DFT results

| compound | symmetry | case | functional | remark | Ti 2p core-level shift relative to the perfect crystal [eV] |
|---|---|---|---|---|---|
| tetragonal SrTiO$_3$ | I4/mcm, #140 | tungsten on the titanium site, charge +2, atom: Ti with 6 O at 1.93 to 1.98 Å, 5.5 Å from the defect | HSE06 ΔSCF on r²SCAN geometries | such values missed their lab check, which had only other elements | 0.06 |